{"compound": "OH-terminated m-HfO₂(-111) (terminal OH: 2.3 nm⁻², bridging OH: 2.3 nm⁻²)", "system": "Hf atom (in C2H7HfO3; bonded to 3 O, and to 2 O of the surface) of the adsorbed product of the step O-Hf(OMe)3* + H2O → O-Hf(OH)(OMe)2* + MeOH (earlier: Hf(OMe)4 monomer binds at O-H and loses OMe as MeOH), at a coverage of 0.76/nm²", "method": "r2SCAN ΔSCF on r2SCAN+rVV10 geometries", "remark": "its lab check passed, but had no case like this; its calibration, in a metal, may not carry over; the product may have lower forms; less sure for a transition metal in a compound", "core-level Hf 4f7/2 binding energy (from the vacuum level of the adsorbate-free surface, calibrated to one measured line) [eV]": 21.48}
{"compound": "uncovered (110) face of tungsten", "system": "Hf atom (in Cl3Hf; bonded to 3 Cl, and to 4 W of the surface) of the adsorbed product of the step HfCl4 → HfCl3* + Cl*, at a coverage of 0.88/nm²", "method": "PBEsol ΔSCF on r2SCAN+rVV10 geometries", "remark": "its lab check passed, but had no case like this; its calibration, in a metal, may not carry over; the product may have lower forms; less sure for a transition metal in a compound", "core-level Hf 4f7/2 binding energy (from the Fermi level, calibrated to one measured line) [eV]": 15.25}
{"compound": "gaseous hafnium tetrafluoride (HfF4)", "system": "Hf atom (bonded to 4 F), isolated molecule", "method": "HSE06 ΔSCF on r2SCAN+rVV10 geometries", "remark": "its lab check passed, but lacked some of these elements; its calibration, in a metal, may not carry over; less sure for a transition metal in a compound", "core-level Hf 4f7/2 binding energy (from the vacuum level, calibrated to one measured line) [eV]": 25.28}
{"compound": "β-Si3N4(0001) with 6.0 NH2 and 6.0 NH per nm²", "system": "Hf atom (in C4H14HfN3; bonded to 3 N, and to 2 N of the surface) of the adsorbed product of the step N-Hf(NMe2)3* + NH3 → N-Hf(NH2)(NMe2)2* + HNMe2 (earlier: Hf(NMe2)4 binds at N-H and loses NMe2 as HNMe2), coverage 0.67 per nm²", "method": "HSE06 ΔSCF on r2SCAN+rVV10 geometries", "remark": "its lab check passed, but had no case like this; its calibration, in a metal, may not carry over; the product may have lower forms; less sure for a transition metal in a compound", "core-level Hf 4f7/2 binding energy (from the vacuum level of the adsorbate-free surface, calibrated to one measured line) [eV]": 19.05}
{"compound": "am-SiO₂ with a surface OH concentration of 4.1 per nm²", "system": "Hf atom (in C7H11HfN; bonded to N and 5 C, and to 2 O of the surface) of the adsorbed product of the step O-H* + O-Hf(C5H5)(NMe2)2* → (O)2Hf(C5H5)(NMe2)* + HNMe2 (earlier: HfCp(NMe2)3 binds at O-H and loses NMe2 as HNMe2), at a coverage of 0.69/nm²", "method": "r2SCAN ΔSCF on r2SCAN+rVV10 geometries", "remark": "its lab check passed, but had no case like this; one small patch, and a learned potential made the glass; the surface is metastable, as it has a lower form; its calibration, in a metal, may not carry over; the product may have lower forms; less sure for a transition metal in a compound", "core-level Hf 4f7/2 binding energy (from the vacuum level of the adsorbate-free surface, calibrated to one measured line) [eV]": 22.43}
{"compound": "zinc-blende ZnS(110), with one H2S for each top Zn, a third of them split into SH and H", "system": "Hf atom (in C6H18HfN3; bonded to 3 N, and to 2 S of the surface) of the adsorbed product of the step S-H* + Hf(NMe2)4 → S-Hf(NMe2)3* + HNMe2, at a coverage of 0.82/nm²", "method": "r2SCAN ΔSCF on r2SCAN+rVV10 geometries", "remark": "its lab check passed, but had no case like this; the surface is metastable, as it has a lower form; its calibration, in a metal, may not carry over; the product may have lower forms; less sure for a transition metal in a compound", "core-level Hf 4f7/2 binding energy (from the vacuum level of the adsorbate-free surface, calibrated to one measured line) [eV]": 20.04}
{"compound": "clean (100) surface of TiN", "system": "Hf atom (in C9H17HfN2; bonded to 2 N and 5 C, and to N of the surface) of the adsorbed product of the step HfCp(NMe2)3 → Hf(C5H5)(NMe2)2* + NMe2*, at a coverage of 0.86/nm²", "method": "r2SCAN ΔSCF on r2SCAN+rVV10 geometries", "remark": "its lab check passed, but had no case like this; the program warned about the relaxation's electronic state; its calibration, in a metal, may not carry over; the product may have lower forms; less sure for a transition metal in a compound", "core-level Hf 4f7/2 binding energy (from the Fermi level, calibrated to one measured line) [eV]": 15.61}
{"compound": "p(2×2) asymmetric-dimer reconstruction of clean Si(100)", "system": "Hf atom (bonded to 4 I, and to 2 Si of the surface) of intact adsorbed HfI4, at a coverage of 0.85/nm²", "method": "r2SCAN ΔSCF on r2SCAN+rVV10 geometries", "remark": "its lab check passed, but had no case like this; its calibration, in a metal, may not carry over; less sure, as electrons probably drifted into a level that the hole pulls down; less sure for a transition metal in a compound", "core-level Hf 4f7/2 binding energy (from the vacuum level of the adsorbate-free surface, calibrated to one measured line) [eV]": 20.96}
{"compound": "bare Co(0001)", "system": "Hf atom (in Cl3Hf; bonded to 3 Cl, and to 2 Co of the surface) of the adsorbed product of the step HfCl4 → HfCl3* + Cl*, coverage 1.19 per nm²", "method": "PBEsol ΔSCF on r2SCAN+rVV10 geometries", "remark": "its lab check passed, but had no case like this; its calibration, in a metal, may not carry over; the product may have lower forms; less sure for a transition metal in a compound", "core-level Hf 4f7/2 binding energy (from the Fermi level, calibrated to one measured line) [eV]": 15.54}
{"compound": "4H-SiC(0001) with a full monolayer of hydrogen atop the surface silicon atoms", "system": "Hf atom (in C6H18HfN3; bonded to 3 N, and to Si of the surface) of the adsorbed product of the step Si-H* + Hf(NMe2)4 → Si-Hf(NMe2)3* + HNMe2, at a coverage of 1.02/nm²", "method": "HSE06 ΔSCF on r2SCAN+rVV10 geometries", "remark": "its lab check passed, but had no case like this; its calibration, in a metal, may not carry over; the product may have lower forms; less sure for a transition metal in a compound", "core-level Hf 4f7/2 binding energy (from the vacuum level of the adsorbate-free surface, calibrated to one measured line) [eV]": 20.57}
{"compound": "Mo(110), with half a layer of O in threefold hollows (2×1)", "system": "Hf atom (bonded to 12 C) of intact adsorbed HfCp2Me2, coverage 0.89 per nm²", "method": "PBEsol ΔSCF on r2SCAN+rVV10 geometries", "remark": "its lab check passed, but had no case like this; its calibration, in a metal, may not carry over; at best metastable, as a reacted form is lower; less sure for a transition metal in a compound", "core-level Hf 4f7/2 binding energy (from the Fermi level, calibrated to one measured line) [eV]": 15.63}
{"compound": "clean β-Ga₂O₃(010) surface", "system": "Hf atom (in Cl3Hf; bonded to 3 Cl, and to 2 O of the surface) of the adsorbed product of the step HfCl4 → HfCl3* + Cl*, at a coverage of 0.73/nm²", "method": "PBEsol ΔSCF on r2SCAN+rVV10 geometries", "remark": "its lab check passed, but had no case like this; the surface is metastable, as it has a lower form; its calibration, in a metal, may not carry over; the product may have lower forms; less sure for a transition metal in a compound", "core-level Hf 4f7/2 binding energy (from the vacuum level of the adsorbate-free surface, calibrated to one measured line) [eV]": 22.58}